First-principles data

* Ti (P63/mmc), (01-19) surface, unreconstructed, vicinal to (0001): RPBE on rescaled PBEsol geometries (remark: not checked against measurements) work function 3.86 eV [lab value: Ti (hcp, P63/mmc): work function = 4.33 eV]
* RuAl (Pm-3m), (501) surface, unreconstructed, vicinal to Al-ended (100), second lowest-energy edge termination in PBEsol at midway chemical potentials, whose least coordinated atom is Al with 8 neighbours, with 0.5 fewer Al atoms per period than the crystal and its terraces would have: DFT (PBEsol) (remark: not checked against measurements) work function 3.75 eV
* Al (aluminum) (Fm-3m), decohesion at a (111) layer of silicon atoms substituting for aluminum, silicon sheet concentration 3.63/nm², equivalent to 1 in every 4 primitive planar cells, neutral supercell, split at an interlayer distance of 2.30 Å and then relaxed, Si on the exposed face: r2SCAN meta-GGA work function (of the face with Si) 4.11 eV
* intermetallic CuAl (C2/m), (001) surface, outer planes as cut: Cu/Cu/Al/Al at depths of 0.0/0.1/1.3/1.5 Å, axes: 12.1 × 4.1 × 6.9 Å: optB88-vdW//rev-vdW-DF2 (remark: not checked against measurements) work function 4.64 eV
* TiSi (titanium monosilicide) (Pnma), (110) surface, outer planes as cut: Si/Si/Ti/Ti at depths of 0.0/0.3/0.7/1.2 Å, axes: 6.5 × 3.6 × 5.0 Å: rev-vdW-DF2 (remark: not checked against measurements) work function 5.12 eV
* CoSi2 (cobalt disilicide), (112) surface, fluorite-type, no reconstruction, stepped surface with (111) terraces ending in a full Si-Co-Si layer, edge termination ranked most stable by PBEsol at the midpoint of the chemical potential range, minimum coordination number 5 (on Si), 1 extra Si atom per period with respect to the crystal and its terraces: RPBE on rescaled PBEsol geometries (remark: not checked against measurements) work function 4.72 eV
* Pt-doped Cu(111) with 0.25 ML Pt substituted in the surface layer: DFT (PBEsol) (remark: the added element's arrangement is assumed) work function 5.17 eV
* Mg-doped Mo(110) with 0.25 ML Mg substituted in the surface layer: RPBE (remark: the added element's arrangement is assumed) work function 4.17 eV